Computed values

[r²SCAN] Sc2RhAg (P4/mmm, No. 123): absorption cross section per unit volume of a small sphere in water from 400 to 700 nm = 23 μm²/μm³, absorption cross section per unit volume of a small sphere in water from 700 to 1350 nm = 7.7 μm²/μm³
[r²SCAN] Y2CuGa2 (P4/mbm, No. 127): maximum ρλ over the transport axes = 20.8 ×10⁻¹⁶ Ω m², transport spin polarization = 1 %
[r²SCAN] AgSnIrS3 (Cmcm, No. 63): Ag 4d electron count per atom (filled states) = 9.8, band center ε_4d − EF of occupied Ag states = -4.06 eV, Sn 5s electron count per atom (filled states) = 1.5, band center ε_5s − EF of occupied Sn states = -6.71 eV, Sn 5p electron count per atom (filled states) = 2.2, Ir 5d electron count per atom (filled states) = 7.5
[r2SCAN+rVV10] Se (P212121, No. 19): Se 4p electron count per atom (filled states) = 4.1, occupied Se 4p band center relative to the valence band maximum = -3.02 eV
[r2SCAN+U+rVV10] FeMoCl6 (P-31c, No. 163): site-averaged Fe spin moment (incl. induced contributions) = 5 μ_B, site-averaged Mo spin moment (incl. induced contributions) = 3 μ_B
[r²SCAN] NaScB2O5 (P21/c, No. 14): sodium electric field gradient (Vzz) = -1.48 ×10²¹ V/m², Na quadrupolar asymmetry parameter ηQ = 0.32, absolute value of the nuclear quadrupole coupling constant of sodium = 3.72 MHz, highest ν_NQR(Na) = 1.89 MHz, scandium electric field gradient (Vzz) = 2.32 ×10²¹ V/m², Sc quadrupolar asymmetry parameter ηQ = 0.58
[r²SCAN] Bi2PdAuO6 (P21/c, No. 14): me* (DOS) = 1.5 m_0, NC (300 K) = 4.8e+19 cm^-3, gap to the next-higher conduction band in the same spin channel = 0.06 eV, effective mass of holes = 4.1 m_0, density-of-states mass md* for holes = 6.9 m_0, effective density of states in the valence band at 300 K = 4.5e+20 cm^-3
[r²SCAN] Y2Al3Si4 (Cmce): Fermi-level DOS projected onto Y 4d orbitals (per eV per Y atom) = 0.38, Fermi-level DOS projected onto Al 3p orbitals (per eV per Al atom) = 0.14, Fermi-level DOS projected onto Si 3p orbitals (per eV per Si atom) = 0.17
[r²SCAN] ScNiRhSi2 (I-4m2, No. 119): spectral width of the indefinite-permittivity range = 0.00 eV, avg. Im ε_inter for λ from 800 to 2500 nm = 38
[r²SCAN] LaZrIn2 (P4/mmm): electronic density of states at the Fermi level N(EF) = 0.77 per eV per atom
[r²SCAN] CaPuPd2P2 (P-3m1, No. 164): calculated SOC-corrected band gap = 0.00 eV
[r²SCAN] V2FeRuSb2 (Pm, No. 6): avg. Bader charge (V) = 1.06 e, avg. Bader charge (Fe) = -0.55 e, avg. Bader charge (Ru) = -1.10 e, avg. Bader charge (Sb) = -0.24 e
[r2SCAN+U] Ca2CrTaO6 (I4/m, No. 87): absolute value of the nuclear quadrupole coupling constant of chromium = 0.789 MHz, highest ν_NQR(Cr) = 0.394 MHz, tantalum electric field gradient (Vzz) = 0.71 ×10²¹ V/m², Ta quadrupolar asymmetry parameter ηQ = 0.00, absolute value of the nuclear quadrupole coupling constant of tantalum = 54.7 MHz, highest ν_NQR(Ta) = 11.7 MHz
[r2SCAN + spin-orbit coupling] Ba4TeSe2S (Imma, No. 74): electronic band gap at the r2SCAN+SOC level = 1.98 eV
[r²SCAN] Zr2Co2Si (Cmmm, No. 65): mean Bader atomic volume of zirconium = 14.3 Å³, mean Bader atomic volume of cobalt = 15.5 Å³, mean Bader atomic volume of silicon = 20.4 Å³
[r2SCAN + spin-orbit coupling] Li6Pb2O7 (P-1, No. 2): hole-band spin splitting = 0.00 meV, VB spin-splitting coefficient α = 0.00 eV Å, conduction-electron spin splitting = 0.00 meV, spin-splitting coefficient α for conduction electrons = 0.00 eV Å
[r²SCAN] MgHf2FeIr2Al2 (P-4m2): electronic density of states at the Fermi level N(EF) = 0.45 per eV per atom
[r²SCAN] Ba2MgIn (Imm2, No. 44): on-site magnetic moment m_In = -0.04 μ_B
[r2SCAN+rVV10] C3H5CuIN3S (P21/c, No. 14): me* (DOS) = 5.3 m_0, NC (300 K) = 3e+20 cm^-3, energy separation to the next conduction band = 0.00 eV, effective mass of holes = 25 m_0, density-of-states mass md* for holes = 21 m_0, effective density of states in the valence band at 300 K = 2.4e+21 cm^-3
[r2SCAN+rVV10 shifted to the HSE06 gap] UOCl4 (I4/m, No. 87): direct absorption edge (α = 1 μm⁻¹) = 3.14 eV, calculated energy difference ΔE (absorption onset minus band gap) = 0.29 eV, direct absorption edge (α = 10 μm⁻¹) = 3.40 eV, optical absorption coefficient for vertical transitions at a wavelength of 589 nm = 0.00 per μm, ideal solar cell efficiency η (thickness L = 0.5 μm, direct absorption) = 2.3 %
[r2SCAN+rVV10] Fe2NbS3 (P21/m, No. 11): niobium electric field gradient (Vzz) = -6.89 ×10²¹ V/m², Nb quadrupolar asymmetry parameter ηQ = 0.45, absolute value of the nuclear quadrupole coupling constant of niobium = 53.3 MHz, highest ν_NQR(Nb) = 8.74 MHz
[r²SCAN] Sr5Au2O8 (I4/mmm, No. 139): in-plane (ab) hole effective mass = 1.4 m_0, hole effective mass along [001] = 3.4 m_0
[r²SCAN] BaBiO2I (Cmcm, No. 63): absolute value of the nuclear quadrupole coupling constant of bismuth = 321 MHz, highest ν_NQR(Bi) = 52.5 MHz, oxygen electric field gradient (Vzz) = 5.72 ×10²¹ V/m², O quadrupolar asymmetry parameter ηQ = 0.78, absolute value of the nuclear quadrupole coupling constant of oxygen = 3.54 MHz, highest ν_NQR(O) = 0.971 MHz
[r²SCAN] Ca4Cu4Si3 (Cmcm, No. 63): real part ε1 of the complex permittivity for 633 nm light = -0.14, dielectric loss factor ε″ at 633 nm wavelength = 18